Calculated properties

When MoNbSr2O6 (I4/m) is calculated with r2SCAN+U, the mass density is 5.83 g/cc and the formation energy ΔEcp relative to the most competing phases is -55 meV/atom.

When VBr4 (P2/m) is calculated with r2SCAN+rVV10, the mass density is 4.48 g/cc, the formation energy ΔEcp relative to the most competing phases is 2 meV/atom and the crystal binding energy relative to isolated atoms is 3.10 eV per atom.

When Mg4(CN2)3(N3)2 (R-3m) is calculated with r²SCAN, the mass density is 2.24 g/cc, the formation energy ΔEcp relative to the most competing phases is 122 meV/atom and the crystal binding energy relative to isolated atoms is 5.03 eV per atom.

We ran r²SCAN on YScNi4 (F-43m) and found that its mass density is 7.17 g/cc, its crystal binding energy relative to isolated atoms is 4.88 eV per atom and its density of states at the Fermi level is 0.50 per eV per atom.

When Fe2MgF7 (P-1) is calculated with r2SCAN+U, the mass density is 3.82 g/cc and the formation energy ΔEcp relative to the most competing phases is 28 meV/atom.

We ran GGA-PBE on Ga2Co2Mn (P-3m1) and found that its mass density is 7.63 g/cc, its formation energy ΔEcp relative to the most competing phases is 116 meV/atom, its crystal binding energy relative to isolated atoms is 3.94 eV per atom and its density of states at the Fermi level is 0.61 per eV per atom.

We ran GGA-PBE on GaLiGe2Se6 (Cc) and found that its mass density is 3.91 g/cc, its formation energy ΔEcp relative to the most competing phases is 21 meV/atom and its crystal binding energy relative to isolated atoms is 3.25 eV per atom. Experiment gives GaLiGe2Se6 (orthorhombic, Fdd2) a density of 4.384 g/cm³ (93 K, X-ray density).

We ran r²SCAN on Cr3Si-type BeMo3 and found that its mass density is 8.79 g/cc, its formation energy ΔEcp relative to the most competing phases is 126 meV/atom, its crystal binding energy relative to isolated atoms is 5.17 eV per atom and its density of states at the Fermi level is 0.75 per eV per atom. In the lab, it shows a density of 8.425 g/cm³ (X-ray density).

We ran r²SCAN on Pt3Au2Ga6Al4 (I4/mmm) and found that its mass density is 9.35 g/cc, its formation energy ΔEcp relative to the most competing phases is 4 meV/atom, its crystal binding energy relative to isolated atoms is 4.30 eV per atom and its density of states at the Fermi level is 0.34 per eV per atom.

We ran r2SCAN+U on FeCsF4 (P4/mmm) and found that its mass density is 4.31 g/cc and its formation energy ΔEcp relative to the most competing phases is -12 meV/atom.

We ran r²SCAN on NbNaK2O4 (P21/m) and found that its mass density is 3.10 g/cc and its crystal binding energy relative to isolated atoms is 4.96 eV per atom.

We ran optB86b-vdW on ordered Se4I0.5Br0.5 (P1) and found that its mass density is 5.09 g/cc and its formation energy ΔEcp relative to the most competing phases is 18 meV/atom.

We ran r²SCAN on TlSbSe2 (R-3m) and found that its mass density is 6.97 g/cc and its crystal binding energy relative to isolated atoms is 2.81 eV per atom.

We ran r2SCAN+rVV10 on NaCrCl3 (P21/c) and found that its mass density is 2.86 g/cc and its crystal binding energy relative to isolated atoms is 3.48 eV per atom.

When ZrK2SiO5 (P4/nmm) is calculated with r²SCAN, the mass density is 3.40 g/cc, the formation energy ΔEcp relative to the most competing phases is 108 meV/atom and the crystal binding energy relative to isolated atoms is 5.81 eV per atom.

When FeMn (Pm-3m) is calculated with r²SCAN, the mass density is 7.26 g/cc, the crystal binding energy relative to isolated atoms is 3.81 eV per atom and the density of states at the Fermi level is 0.521 per eV per atom.

We ran r²SCAN on FeS (P42/mnm) and found that its mass density is 3.87 g/cc, its formation energy ΔEcp relative to the most competing phases is 44 meV/atom, its crystal binding energy relative to isolated atoms is 4.31 eV per atom and its density of states at the Fermi level is 0.73 per eV per atom. Experiment gives FeS (phase not stated) a cohesive energy of 792 kJ/mol (heats of formation). Experiment gives FeS (troilite, P-62c) a density of 4.83 g/cm³.

When SnNi2Lu2 (Immm) is calculated with r²SCAN, the mass density is 10.43 g/cc, the formation energy ΔEcp relative to the most competing phases is 15 meV/atom, the crystal binding energy relative to isolated atoms is 4.83 eV per atom and the density of states at the Fermi level is 0.63 per eV per atom.

We ran r²SCAN on NiCuCa2N2 (P42/mnm) and found that its mass density is 4.28 g/cc, its formation energy ΔEcp relative to the most competing phases is 24 meV/atom, its crystal binding energy relative to isolated atoms is 4.40 eV per atom and its density of states at the Fermi level is 0.29 per eV per atom.

We ran r²SCAN on OsO2 (I4/m) and found that its mass density is 10.79 g/cc, its formation energy ΔEcp relative to the most competing phases is 106 meV/atom and its crystal binding energy relative to isolated atoms is 5.54 eV per atom. When OsO2 (P42/mnm) is measured, the cohesive energy is 5.47 eV per atom (heats of formation). When OsO2 (tetragonal, P42/mnm) is measured, the density is 11.37 g/cm³ (294 K).

We ran GGA-PBE on Ta4Cu2O11 (P1) (spin-unpolarized) and found that its mass density is 7.90 g/cc and its crystal binding energy relative to isolated atoms is 6.70 eV per atom.

We ran r2SCAN+D4 on C4O2N4S2 (P-1) and found that its mass density is 1.94 g/cc and its formation energy ΔEcp relative to the most competing phases is 374 meV/atom.

When NiRb2P2 (Cmcm) is calculated with GGA-PBE, the mass density is 3.49 g/cc, the formation energy ΔEcp relative to the most competing phases is -37 meV/atom and the crystal binding energy relative to isolated atoms is 3.11 eV per atom.

We ran r2SCAN+rVV10 on W3TeSe5 (C2/m) and found that its mass density is 9.18 g/cc, its formation energy ΔEcp relative to the most competing phases is 16 meV/atom and its crystal binding energy relative to isolated atoms is 5.09 eV per atom.

We ran r2SCAN+D4 on MnP-type VS (spin-unpolarized) and found that its mass density is 5.16 g/cc and its density of states at the Fermi level is 0.888 per eV per atom. When VS (hexagonal, P63/mmc) is measured, the density is 4.89 g/cm³ (theoretical density).

We ran r²SCAN on RhCs3F6 (Fm-3m) and found that its mass density is 4.77 g/cc, its formation energy ΔEcp relative to the most competing phases is 5 meV/atom and its crystal binding energy relative to isolated atoms is 3.88 eV per atom.

When Ti2PTe2 (R-3m) is calculated with GGA-PBE, the mass density is 5.43 g/cc, the formation energy ΔEcp relative to the most competing phases is -22 meV/atom, the crystal binding energy relative to isolated atoms is 4.70 eV per atom and the density of states at the Fermi level is 0.47 per eV per atom.

We ran r2SCAN+rVV10 on YSrCsBr6 (Pc) and found that its mass density is 3.65 g/cc, its formation energy ΔEcp relative to the most competing phases is 72 meV/atom and its crystal binding energy relative to isolated atoms is 3.95 eV per atom.

We ran r²SCAN on Lu3BO6 (P21/c) and found that its mass density is 8.71 g/cc, its formation energy ΔEcp relative to the most competing phases is 120 meV/atom and its crystal binding energy relative to isolated atoms is 7.10 eV per atom.

When RhO2H (Pmn21) is calculated with r²SCAN, the mass density is 6.85 g/cc and the crystal binding energy relative to isolated atoms is 4.38 eV per atom.

We ran r2SCAN+U+rVV10 on NiO (Fm-3m) and found that its mass density is 6.84 g/cc. As measured, it has a density of 6.8 g/cm³ (theoretical density).

When AlMn2ThGe (P4/nmm) is calculated with r²SCAN, the mass density is 7.59 g/cc, the formation energy ΔEcp relative to the most competing phases is 50 meV/atom, the crystal binding energy relative to isolated atoms is 4.42 eV per atom and the density of states at the Fermi level is 0.53 per eV per atom.